{"compound": "tetragonal Zn4RbAs3", "space_group": "#123", "method": "r²SCAN", "rms displacement at 298 K (Rb, c) [Å]": 0.160, "rms displacement at 298 K (Rb, perpendicular to c) [Å]": 0.158, "rms displacement at 298 K (Zn, c) [Å]": 0.149, "rms displacement at 298 K (Zn, perpendicular to c) [Å]": 0.123, "rms displacement at 298 K (As, c) [Å]": 0.114, "rms displacement at 298 K (As, perpendicular to c) [Å]": 0.119}
{"compound": "orthorhombic RuAsP", "space_group": "#31", "method": "r²SCAN", "rms displacement at 298 K (Ru, a) [Å]": 0.048, "rms displacement at 298 K (Ru, b) [Å]": 0.051, "rms displacement at 298 K (Ru, c) [Å]": 0.049, "rms displacement at 298 K (As, a) [Å]": 0.063, "rms displacement at 298 K (As, b) [Å]": 0.054, "rms displacement at 298 K (As, c) [Å]": 0.056}
{"compound": "tetragonal In2Ba4Te2Se5", "space_group": "#127", "method": "r2SCAN+rVV10", "rms displacement at 298 K (Se, c) [Å]": 0.113, "rms displacement at 298 K (Se, perpendicular to c) [Å]": 0.117}
{"compound": "triclinic BiY3O7", "space_group": "#2", "method": "r²SCAN", "rms displacement at 298 K (O, a) [Å]": 0.080, "rms displacement at 298 K (O, b) [Å]": 0.083, "rms displacement at 298 K (O, c) [Å]": 0.087}